{"compound": "Ba₂RhO₄", "space_group": "I4/mmm", "method": "r2SCAN", "remark": "metallic, and in good metals electrons carry most of the heat", "Pugh's ratio B/G": 2.38, "longitudinal sound velocity [km s⁻¹]": 5.21, "S-wave velocity VS [km s⁻¹]": 2.70, "average speed of sound [km s⁻¹]": 3.02, "Debye temperature TD [K]": 363, "minimal lattice thermal conductivity (k_min) [W/m·K]": 0.96}
{"compound": "La₂RhPd₃In₂", "space_group": "P3m1", "method": "r2SCAN", "remark": "metallic, and in good metals electrons carry most of the heat", "Pugh's ratio B/G": 2.97, "longitudinal sound velocity [km s⁻¹]": 3.79, "S-wave velocity VS [km s⁻¹]": 1.83, "average speed of sound [km s⁻¹]": 2.05, "Debye temperature TD [K]": 219, "minimal lattice thermal conductivity (k_min) [W/m·K]": 0.53}
{"compound": "Ba2CuO2I", "space_group": "P21/m", "method": "r2SCAN+rVV10", "Pugh's ratio B/G": 2.67, "longitudinal sound velocity [km s⁻¹]": 3.17, "S-wave velocity VS [km s⁻¹]": 1.58, "average speed of sound [km s⁻¹]": 1.78, "Debye temperature TD [K]": 175, "minimal lattice thermal conductivity (k_min) [W/m·K]": 0.38}
{"compound": "InAsO₄", "space_group": "Pnma", "method": "r2SCAN", "Pugh's ratio B/G": 1.92, "longitudinal sound velocity [km s⁻¹]": 5.25, "S-wave velocity VS [km s⁻¹]": 2.91, "average speed of sound [km s⁻¹]": 3.24, "Debye temperature TD [K]": 407, "minimal lattice thermal conductivity (k_min) [W/m·K]": 1.1}
{"compound": "BaCu₂CoSe₄", "space_group": "Ama2", "method": "r2SCAN", "remark": "metallic, and in good metals electrons carry most of the heat", "Pugh's ratio B/G": 3.05, "longitudinal sound velocity [km s⁻¹]": 3.53, "S-wave velocity VS [km s⁻¹]": 1.68, "average speed of sound [km s⁻¹]": 1.89, "Debye temperature TD [K]": 194, "minimal lattice thermal conductivity (k_min) [W/m·K]": 0.45}
{"compound": "Ca3Hf3MoN8", "space_group": "R-3m", "method": "r2SCAN", "Pugh's ratio B/G": 1.35, "longitudinal sound velocity [km s⁻¹]": 6.86, "S-wave velocity VS [km s⁻¹]": 4.18, "average speed of sound [km s⁻¹]": 4.62, "Debye temperature TD [K]": 581, "minimal lattice thermal conductivity (k_min) [W/m·K]": 1.5}
{"compound": "Y2Rh2Sn3", "space_group": "C2/m", "method": "r2SCAN", "remark": "metallic, and in good metals electrons carry most of the heat", "Pugh's ratio B/G": 2.34, "longitudinal sound velocity [km s⁻¹]": 4.57, "S-wave velocity VS [km s⁻¹]": 2.38, "average speed of sound [km s⁻¹]": 2.67, "Debye temperature TD [K]": 285, "minimal lattice thermal conductivity (k_min) [W/m·K]": 0.67}
{"compound": "FePt6Cu5", "space_group": "Immm", "method": "r2SCAN", "remark": "metallic, and in good metals electrons carry most of the heat", "Pugh's ratio B/G": 2.97, "longitudinal sound velocity [km s⁻¹]": 4.45, "S-wave velocity VS [km s⁻¹]": 2.15, "average speed of sound [km s⁻¹]": 2.41, "Debye temperature TD [K]": 301, "minimal lattice thermal conductivity (k_min) [W/m·K]": 0.86}
{"compound": "C₇H₁₁NO₅", "space_group": "P1̄", "method": "r2SCAN+rVV10", "Pugh's ratio B/G": 3.10, "longitudinal sound velocity [km s⁻¹]": 4.19, "S-wave velocity VS [km s⁻¹]": 1.99, "average speed of sound [km s⁻¹]": 2.24, "Debye temperature TD [K]": 327, "minimal lattice thermal conductivity (k_min) [W/m·K]": 1.1}
{"compound": "Sc5Zr4", "space_group": "I4/mmm", "method": "r2SCAN", "remark": "metallic, and in good metals electrons carry most of the heat", "Pugh's ratio B/G": 2.22, "longitudinal sound velocity [km s⁻¹]": 4.75, "S-wave velocity VS [km s⁻¹]": 2.52, "average speed of sound [km s⁻¹]": 2.82, "Debye temperature TD [K]": 291, "minimal lattice thermal conductivity (k_min) [W/m·K]": 0.66}
{"compound": "Ti₅Fe₆Al", "space_group": "Immm", "method": "r2SCAN", "remark": "metallic, and in good metals electrons carry most of the heat", "Pugh's ratio B/G": 1.76, "longitudinal sound velocity [km s⁻¹]": 7.37, "S-wave velocity VS [km s⁻¹]": 4.19, "average speed of sound [km s⁻¹]": 4.66, "Debye temperature TD [K]": 598, "minimal lattice thermal conductivity (k_min) [W/m·K]": 1.6}
{"compound": "KBaBi", "space_group": "P6₃/mmc", "method": "r2SCAN+rVV10", "Pugh's ratio B/G": 1.71, "longitudinal sound velocity [km s⁻¹]": 2.80, "S-wave velocity VS [km s⁻¹]": 1.61, "average speed of sound [km s⁻¹]": 1.78, "Debye temperature TD [K]": 155, "minimal lattice thermal conductivity (k_min) [W/m·K]": 0.29}
{"compound": "TaI2Cl2", "space_group": "Immm", "method": "r2SCAN+rVV10", "Pugh's ratio B/G": 1.56, "longitudinal sound velocity [km s⁻¹]": 2.49, "S-wave velocity VS [km s⁻¹]": 1.46, "average speed of sound [km s⁻¹]": 1.62, "Debye temperature TD [K]": 155, "minimal lattice thermal conductivity (k_min) [W/m·K]": 0.31}
{"compound": "Sr₅AgO₆", "space_group": "C2/m", "method": "r2SCAN", "Pugh's ratio B/G": 2.16, "longitudinal sound velocity [km s⁻¹]": 5.20, "S-wave velocity VS [km s⁻¹]": 2.78, "average speed of sound [km s⁻¹]": 3.11, "Debye temperature TD [K]": 363, "minimal lattice thermal conductivity (k_min) [W/m·K]": 0.92}
{"compound": "La₂Mg₃Cu₂", "space_group": "C2/m", "method": "r2SCAN", "remark": "metallic, and in good metals electrons carry most of the heat", "Pugh's ratio B/G": 2.34, "longitudinal sound velocity [km s⁻¹]": 4.00, "S-wave velocity VS [km s⁻¹]": 2.09, "average speed of sound [km s⁻¹]": 2.34, "Debye temperature TD [K]": 242, "minimal lattice thermal conductivity (k_min) [W/m·K]": 0.55}
{"compound": "Sr₄Nb₃VO₁₂", "space_group": "Im3̄m", "method": "r2SCAN+U", "remark": "metallic, and in good metals electrons carry most of the heat", "Pugh's ratio B/G": 1.77, "longitudinal sound velocity [km s⁻¹]": 7.29, "S-wave velocity VS [km s⁻¹]": 4.14, "average speed of sound [km s⁻¹]": 4.60, "Debye temperature TD [K]": 584, "minimal lattice thermal conductivity (k_min) [W/m·K]": 1.6}
{"compound": "La₄Au", "space_group": "I4/m", "method": "r2SCAN", "remark": "metallic, and in good metals electrons carry most of the heat", "Pugh's ratio B/G": 1.94, "longitudinal sound velocity [km s⁻¹]": 2.55, "S-wave velocity VS [km s⁻¹]": 1.41, "average speed of sound [km s⁻¹]": 1.57, "Debye temperature TD [K]": 145, "minimal lattice thermal conductivity (k_min) [W/m·K]": 0.29, "experiment": "La4Au (amorphous, metallic glass): Debye temperature 96 K"}
{"compound": "Ti2Se", "space_group": "C2/m", "method": "r2SCAN", "remark": "metallic, and in good metals electrons carry most of the heat", "Pugh's ratio B/G": 1.70, "longitudinal sound velocity [km s⁻¹]": 5.26, "S-wave velocity VS [km s⁻¹]": 3.02, "average speed of sound [km s⁻¹]": 3.35, "Debye temperature TD [K]": 379, "minimal lattice thermal conductivity (k_min) [W/m·K]": 0.90}
{"compound": "ScRuIrSi", "space_group": "F-43m", "method": "r2SCAN", "Pugh's ratio B/G": 1.96, "longitudinal sound velocity [km s⁻¹]": 6.01, "S-wave velocity VS [km s⁻¹]": 3.31, "average speed of sound [km s⁻¹]": 3.69, "Debye temperature TD [K]": 454, "minimal lattice thermal conductivity (k_min) [W/m·K]": 1.2}
{"compound": "HfPd₆Bi", "space_group": "P4/mmm", "method": "r2SCAN", "remark": "metallic, and in good metals electrons carry most of the heat", "Pugh's ratio B/G": 2.72, "longitudinal sound velocity [km s⁻¹]": 4.29, "S-wave velocity VS [km s⁻¹]": 2.13, "average speed of sound [km s⁻¹]": 2.40, "Debye temperature TD [K]": 280, "minimal lattice thermal conductivity (k_min) [W/m·K]": 0.73}
{"compound": "GdRu4B4", "space_group": "I41/acd", "method": "r2SCAN", "remark": "metallic, and in good metals electrons carry most of the heat", "Pugh's ratio B/G": 2.21, "longitudinal sound velocity [km s⁻¹]": 6.53, "S-wave velocity VS [km s⁻¹]": 3.47, "average speed of sound [km s⁻¹]": 3.88, "Debye temperature TD [K]": 510, "minimal lattice thermal conductivity (k_min) [W/m·K]": 1.5}
{"compound": "TaMnIrAl", "space_group": "F4̄3m", "method": "r2SCAN", "Pugh's ratio B/G": 1.77, "longitudinal sound velocity [km s⁻¹]": 5.74, "S-wave velocity VS [km s⁻¹]": 3.26, "average speed of sound [km s⁻¹]": 3.62, "Debye temperature TD [K]": 447, "minimal lattice thermal conductivity (k_min) [W/m·K]": 1.2}
{"compound": "TiSnS3", "space_group": "P21/m", "method": "r2SCAN+rVV10", "remark": "metallic, and in good metals electrons carry most of the heat", "Pugh's ratio B/G": 1.86, "longitudinal sound velocity [km s⁻¹]": 3.94, "S-wave velocity VS [km s⁻¹]": 2.21, "average speed of sound [km s⁻¹]": 2.46, "Debye temperature TD [K]": 263, "minimal lattice thermal conductivity (k_min) [W/m·K]": 0.60}
{"compound": "CaSc₂S₄", "space_group": "Fd3̄m", "method": "r2SCAN", "Pugh's ratio B/G": 4.83, "longitudinal sound velocity [km s⁻¹]": 5.84, "S-wave velocity VS [km s⁻¹]": 2.35, "average speed of sound [km s⁻¹]": 2.67, "Debye temperature TD [K]": 276, "minimal lattice thermal conductivity (k_min) [W/m·K]": 0.71}
{"compound": "Tb₂OS₂", "space_group": "P2₁/c", "method": "r2SCAN", "Pugh's ratio B/G": 2.10, "longitudinal sound velocity [km s⁻¹]": 4.87, "S-wave velocity VS [km s⁻¹]": 2.63, "average speed of sound [km s⁻¹]": 2.93, "Debye temperature TD [K]": 324, "minimal lattice thermal conductivity (k_min) [W/m·K]": 0.78}
{"compound": "Ca2LaNi2", "space_group": "C2/c", "method": "r2SCAN", "remark": "metallic, and in good metals electrons carry most of the heat", "Pugh's ratio B/G": 2.50, "longitudinal sound velocity [km s⁻¹]": 3.40, "S-wave velocity VS [km s⁻¹]": 1.74, "average speed of sound [km s⁻¹]": 1.95, "Debye temperature TD [K]": 196, "minimal lattice thermal conductivity (k_min) [W/m·K]": 0.44}
{"compound": "MgCd₄Se₅", "space_group": "R3m", "method": "r2SCAN+rVV10", "Pugh's ratio B/G": 3.57, "longitudinal sound velocity [km s⁻¹]": 3.76, "S-wave velocity VS [km s⁻¹]": 1.70, "average speed of sound [km s⁻¹]": 1.91, "Debye temperature TD [K]": 188, "minimal lattice thermal conductivity (k_min) [W/m·K]": 0.43}
{"compound": "PdPtSe₄", "space_group": "C2/m", "method": "r2SCAN+rVV10", "remark": "metallic, and in good metals electrons carry most of the heat", "Pugh's ratio B/G": 1.82, "longitudinal sound velocity [km s⁻¹]": 3.43, "S-wave velocity VS [km s⁻¹]": 1.93, "average speed of sound [km s⁻¹]": 2.15, "Debye temperature TD [K]": 234, "minimal lattice thermal conductivity (k_min) [W/m·K]": 0.54}
{"compound": "FeIr₂Zn", "space_group": "P4/mmm", "method": "r2SCAN", "remark": "metallic, and in good metals electrons carry most of the heat", "Pugh's ratio B/G": 2.30, "longitudinal sound velocity [km s⁻¹]": 5.01, "S-wave velocity VS [km s⁻¹]": 2.63, "average speed of sound [km s⁻¹]": 2.94, "Debye temperature TD [K]": 368, "minimal lattice thermal conductivity (k_min) [W/m·K]": 1.0}
{"compound": "InPS₄", "space_group": "P1̄", "method": "r2SCAN+rVV10", "Pugh's ratio B/G": 1.72, "longitudinal sound velocity [km s⁻¹]": 3.33, "S-wave velocity VS [km s⁻¹]": 1.91, "average speed of sound [km s⁻¹]": 2.12, "Debye temperature TD [K]": 221, "minimal lattice thermal conductivity (k_min) [W/m·K]": 0.49}
{"compound": "Ag₂HgSnSe₂S₂", "space_group": "C2", "method": "r2SCAN+rVV10", "Pugh's ratio B/G": 3.48, "longitudinal sound velocity [km s⁻¹]": 3.08, "S-wave velocity VS [km s⁻¹]": 1.40, "average speed of sound [km s⁻¹]": 1.58, "Debye temperature TD [K]": 160, "minimal lattice thermal conductivity (k_min) [W/m·K]": 0.38}
{"compound": "LaB₂O₄F", "space_group": "Pbca", "method": "r2SCAN", "Pugh's ratio B/G": 2.38, "longitudinal sound velocity [km s⁻¹]": 5.61, "S-wave velocity VS [km s⁻¹]": 2.91, "average speed of sound [km s⁻¹]": 3.25, "Debye temperature TD [K]": 424, "minimal lattice thermal conductivity (k_min) [W/m·K]": 1.2}